First-principles data

compound  symmetry  case  method  remark  isotropic hyperfine interaction with the ²⁹Si nucleus [MHz]  ²⁹Si anisotropic hyperfine parameter b (with A∥ = a + 2b) [MHz]
4H-SiC  P63mc  F on C's site next to vanadium (V, which isn't a vacancy) on Si's site, 4H polytype, charge -1, spin 3/2, on the hexagonal site of Si and the quasi-cubic site of C, about Cs symmetry, nucleus: Si with 3 C at 1.86 to 1.93 Å, 2.77 Å from the atom with the most spin, mean of 2 alike  HSE06  the isotropic part lacks core polarization  -39.7  -6.45
diamond cubic Si  Fd-3m  Bi on Si's site next to S on Si's site, charge 0, spin 1/2, about Cs symmetry, nucleus: Si with 4 Si at 2.36 to 2.37 Å, 5.87 Å from the atom with the most spin, mean of 2 alike  HSE06  probably depends on the cell's size; the isotropic part lacks core polarization  -20.5  -0.47